Computed values

We ran r2SCAN+D3(BJ) on a P_Se center (site 4 of 4) in Pt5SSe4Te5 in P3m1 (substituted fraction x = 1/12) and found that its substitutional energy is 0.30 eV.
We ran r2SCAN+rVV10 on a Fe_Ni center (site 3 of 4) in CaY3Ni8 in Cm (substituted fraction x = 1/24) (remark: doubtful: it includes the strain energy of another functional's geometry) and found that its substitutional energy is 0.67 eV.
When an Al_Cu center in B2 PdCu in Pm-3m (substituted fraction x = 1/16) is calculated with PET-OMAD-S (machine-learned potential), the substitutional energy is -2.62 eV.
When C substituting for N in HfTiN2 in R-3m (1 in 14) is calculated with SevenNet-0 (machine-learned potential), the substitutional energy is 1.50 eV.
We ran DFT-PBEsol on a Si_Sn center in CaSnO3 in R-3 (substituted fraction x = 1/8) and found that its substitutional energy is -2.32 eV.
We ran SevenNet-l3i5 (machine-learned potential) on a Ti_Sc center (site 3 of 3) in MgSc5Zn4 in P4/mmm (substituted fraction x = 1/20) and found that its substitutional energy is 0.56 eV.
When Re substituting for Fe in K2FeC4O4 in Fddd (1 in 4) is calculated with mBEEF (remark: doubtful: it includes the strain energy of another functional's geometry), the substitutional energy is 1.72 eV.
When an In_Pd center in high-pressure cubic PdF2 (substituted fraction x = 1/8) is calculated with DFT-r2SCAN (remark: doubtful), the substitutional energy is -4.40 eV.
When Rh substituting for Nb in Nb3S4 in P63/m (1 in 12) is calculated with WC (remark: doubtful: it includes the strain energy of another functional's geometry), the substitutional energy is 2.39 eV.
We ran DFT-HSE06 on Al substituting for Si (site 1 of 4) in Ge2Si2C in Imm2 (1 in 20) (remark: doubtful: it includes the strain energy of another functional's geometry) and found that its substitutional energy is 0.64 eV.
We ran DFT-HSE06 on a Si_As center (site 1 of 2) in In3Ga3P4As2 in P1 (substituted fraction x = 1/6) and found that its substitutional energy is 2.00 eV.
We ran vdW-DF-cx on Ba substituting for La (14-fold site) in LaRhSn2 in C2/m (1 in 8) (remark: doubtful: it includes the strain energy of another functional's geometry) and found that its substitutional energy is 0.33 eV.
When Sn-site vanadium (next to 4 S and 2 Se) in Nb2Sn3S6Se4 in P1 (substituted fraction x = 1/6) is calculated with DFT (LDA) (remark: doubtful: it includes the strain energy of another functional's geometry), the substitutional energy is -0.79 eV.
We ran DFT-r2SCAN on a Fe_Mn center in MnNi7 in Fm-3m (substituted fraction x = 1/4) and found that its substitutional energy is 0.30 eV.
When a Ru_Fe center in TiFeO4 in I-4m2 (substituted fraction x = 1/5) is calculated with DFT (LDA) (remark: doubtful: it includes the strain energy of another functional's geometry), the substitutional energy is 0.64 eV.
When a Bi_Sb center (3-fold site) in YSb4Te7 in P-3m1 (substituted fraction x = 1/12) is calculated with HSE06+D3(BJ), the substitutional energy is -0.31 eV.
When Si-site vanadium in wurtzite-derived BeSiN2 (substituted fraction x = 1/8) is calculated with DFT-PBEsol, the substitutional energy is 2.45 eV.
We ran DFT (LDA) on Sb substituting for Te in RbScTe2 in R-3m (1 in 14) (remark: doubtful: it includes the strain energy of another functional's geometry) and found that its substitutional energy is 1.73 eV.
We ran PET-MAD-S 1.6 (machine-learned potential) on a Li_Ag center (next to 8 Ag and 4 Zn) in Ag4Zn in C2/m (substituted fraction x = 1/28) and found that its substitutional energy is -0.48 eV.
We ran DFT-HSE06 on a Te_In center in alpha-CuInSe2 (substituted fraction x = 1/8) (remark: doubtful: it includes the strain energy of another functional's geometry) and found that its substitutional energy is 3.37 eV.
When a Ga_Pt center in Ti2RhPtCu2Al2 in P-4m2 (substituted fraction x = 1/4) is calculated with DFT-PBEsol, the substitutional energy is 1.67 eV.
We ran DFT-HSE06 on a Sb_Ta center (site 2 of 2) in Ta3CrSe8 in P-6m2 (substituted fraction x = 1/9) (remark: not the ground state; doubtful: it includes the strain energy of another functional's geometry) and found that its substitutional energy is 4.03 eV.
We ran SCAN+rVV10 on a Si_As center in Rb2KAs in P6_3/mmc (substituted fraction x = 1/8) (remark: doubtful: it includes the strain energy of another functional's geometry) and found that its substitutional energy is 2.90 eV.
We ran DFT-PBEsol on a Pb_Ge center (4-fold site) in BaIrGe3 in I4mm (substituted fraction x = 1/15) and found that its substitutional energy is 0.85 eV.
We ran DFT-PBEsol on S substituting for F (6-fold site) in Cs2RbTiF6 in I4/m (1 in 18) and found that its substitutional energy is 2.42 eV.
We ran DFT-HSE06 on a Na_Ca center in CaAgCu4 in F-43m (substituted fraction x = 1/4) and found that its substitutional energy is 1.03 eV.
We ran MACE-MPA-0 (machine-learned potential) on a Ga_B center in a sheet of BSe (substituted fraction x = 1/32) and found that its substitutional energy is 0.42 eV.
When P substituting for Se in TeOSe in P21/m (1 in 8) is calculated with PET-OMat-S+D3(BJ) (machine-learned potential), the substitutional energy is 1.22 eV.
When As substituting for Si (6-fold site) in TaMoSi in P-62m (1 in 9) is calculated with SevenNet-0 (machine-learned potential), the substitutional energy is 0.41 eV.
We ran OFR2 on a Sr_Ba center (site 1 of 2) in Ba3Fe2ZnO9 in P-3m1 (substituted fraction x = 1/6) (remark: doubtful: it includes the strain energy of another functional's geometry) and found that its substitutional energy is -0.14 eV.
When Fe substituting for Rh in V6RhPt in Pm-3 (1 in 4) is calculated with TPSS (remark: doubtful: it includes the strain energy of another functional's geometry), the substitutional energy is 0.50 eV.
We ran DFT-HSE06 on a Ti_Mg center in MgBi2O6 in P4_2/mnm (substituted fraction x = 1/4) and found that its substitutional energy is -2.61 eV.